Computed values

| crystal | case | theory | remark | interatomic distance between bonded O and H atoms [angstrom] | length of the O–O bond [angstrom] | H-bond distance as acceptor, measured to the H on the donor O [angstrom] | H···acceptor distance of the hydrogen bond donated to O [angstrom] | height h above the top non-H atom of the adsorbate-free slab [angstrom] |
|---|---|---|---|---|---|---|---|---|
| (101) surface of α-cristobalite SiO2 with a single-silanol density of 4.9 nm⁻² | O atom (in C4H10AlO4; bonded to H and O; accepting an H bond from O, donating an H bond to O) of the adsorbed product of the step O-AlMe(OiPr)* + O3 → O-Al(OiPr)(CH2-OOOH)* (earlier: AlMe2(OiPr) monomer binds at O-H and loses Me as CH4), adsorption density 0.61 nm⁻² | r²SCAN+rVV10 | the product may have lower forms | 0.98 | 1.49 | 1.51 | 2.09 | 1.3 |